compound; space group; case; theory; remark; result
intermetallic Ru2CoNi3Al6; P3m1; neutral aluminum on the nickel site (Al_Ni) (site 1 of 3), pure-element reservoirs, 36-atom supercell; r²SCAN; -; defect formation energy 1.14 eV
CsNaPtAs2 (cesium sodium platinum arsenide); Cmcm; (100) face, 10.2 Å thick; PET-OMat-S+D3(BJ) (machine-learned potential); -; specific surface energy 0.55 J/m^2
Zr2Ni3Sn2; R3m; (11-20) surface, 8.7 Å film; GGA-PBEsol; -; WF 4.15 eV
Ca3TaO6; R-3; -; v2-sregTM; -; D(E) averaged from about 0.4 eV below to about 0.4 eV above E_F 0.964 states/eV per atom
intermetallic V2WMo2 (0001); R-3m; 8.9 Å thick; r²SCAN; -; specific surface energy 3.27 J/m^2
intermetallic CoNi4Cu3; P3m1; silver-for-copper substitution (Ag_Cu) (next to 3 Co and 9 Cu), Ag doping level: 8.33%; r²SCAN; doubtful: differences from other cells or methods may come from unequal k-meshes, smearings or other settings; total spin magnetic moment of the cell 17.45 μB
CaCuO2 (calcium copper oxide); P4/mmm; neutral fluorine interstitial (F_i), pure-element reservoirs, 32-atom supercell; r²SCAN; -; defect formation energy -1.57 eV
intermetallic ZrPd5Ga; P4/mmm; neutral missing zirconium atom (v_Zr), pure-element reservoirs, 28-atom supercell; r²SCAN; -; defect formation energy 5.37 eV
intermetallic Ag2In (100); Pnma; 11.9 Å thick; HISS; -; computed E_gap 0.00 eV
intermetallic Co3Cu2; Cm; neutral missing cobalt atom (v_Co) (site 5 of 6), Cu-rich limit, 30-atom supercell; r²SCAN+rVV10; doubtful: it includes the strain energy of another functional's geometry; defect formation energy 1.60 eV
La2PtSi2 (lanthanum platinum silicide); C2/m; (010) face, 4.3 Å thick; HSE03; -; computed E_gap 0.00 eV
Sn2GeSi; Pm; (010) surface, 10.6 Å film, hydrogen-capped; r²SCAN; -; "distance between the slab's top and bottom atomic planes, not counting H 8.820 Å; smallest separation between two non-hydrogen atoms 2.403 Å"
YMn2GeSi; -; (100) film, about 8 Å thick, with Fe for the outermost Mn; r²SCAN; -; magnetization M 1.01 μ_B/atom
AuB (gold boride); Fmmm; -; r²SCAN; -; V/N 14.4 Å³ per atom
RhNiP (rhodium nickel phosphide); P31m; selenium-for-phosphorus substitution (Se_P) (3-fold site), sublattice concentration 1/9; HSE; -; D(E) averaged from about 0.4 eV below to about 0.4 eV above E_F 0.236 states/eV per atom
Rb4GaI5 (rubidium gallium iodide); I4; (100) face, 11.2 Å thick; GGA-PBEsol; -; ionization potential 4.88 eV